Calculated properties

Formula & Symmetry & System & Functional & Result \\
\hline
ScIn2GaO6 & R3 & -1.2% (0001) biaxial strain & LDA & energy relative to the unstrained structure 3.769 meV atom⁻¹; mean in-plane normal stress in the tension-positive convention -4.444 GPa \\
LaCo2As4 & Fddd & - & GGA-PBE & a-axis lattice constant 5.601 angstrom; b lattice parameter 9.513 angstrom; cell parameter along the c axis 21.08 angstrom \\